DFT results

Pt2Cu5Zn (Pbam), Mn substituting for Cu (site 3 of 3), 1 in 20
functional: PET-OMat-S (machine-learned potential)
ΔE_sub: -0.1 eV

Ir2Si (Pnma), Ni substituting for Si, 1 in 8
functional: r2SCAN
ΔE_sub: 2.1 eV

Cs2Ag2TiS4 (P42/mcm), Ti-site Zr, 1/4 substitution
functional: SevenNet-0+D3(BJ) (machine-learned potential)
ΔE_sub: -0.1 eV

1T-platinum diselenide, Pt-site Au, 1/9 substitution
functional: r²SCAN+D3(BJ)
ΔE_sub: 1.7 eV

Ti3PtSi4 (Pm), Ti-site Ta (site 3 of 3), 1/12 substitution
functional: SevenNet-l3i5 (machine-learned potential)
ΔE_sub: 0.5 eV

Ga3PAsSb (Pmn21), Ga-site Be (next to 1 As, 2 P and 1 Sb), 1/12 substitution
functional: HSE06
remark: doubtful: it includes the strain energy of another functional's geometry
ΔE_sub: 0.8 eV

SrNbIr (P4/nmm), Nb-site Zr, 1/8 substitution
functional: r²SCAN+SOC
ΔE_sub: -0.6 eV

InGa3P2As2 (Pmm2), In-site Pb (next to 2 As and 2 P), 1/4 substitution
functional: PBEsol
ΔE_sub: 1.5 eV

ZnMoO4 (P2/c), Mg substituting for Mo, 1 in 4
functional: rVV10
remark: doubtful: it includes the strain energy of another functional's geometry
ΔE_sub: 6.7 eV

SnGeSi4 (I-4m2), Sn-site Bi, 1/5 substitution
functional: HSE06
remark: doubtful: it includes the strain energy of another functional's geometry
ΔE_sub: 1.3 eV

Ti3Ga2N (P4132), N-site P, 1/4 substitution
functional: r²SCAN+SOC
ΔE_sub: 1.9 eV

strontium hydride iodide, I-site S in a sheet, 1/8 substitution
functional: HSE06
ΔE_sub: 1.9 eV